## substitutional fluorine impurity (F_O) in amorphous InGaZnO4 prepared by melt quenching at 270 K/ps, O site originally coordinated by Zn (1.93 Å) and two In (2.06 and 2.13 Å)
HISS results
remark: a learned potential made the glass; not checked against measurements; one site in one model
Fermi level, counted upwards from the conduction band minimum, at which the ion takes two electrons and parts into a neutral O vacancy and a distant ion (charge +1): 0.50 eV